Computed values

When BeO6V2 (space group C2/c) is calculated with r2SCAN+U, the calculated band gap once filled with Li is 1.21 eV.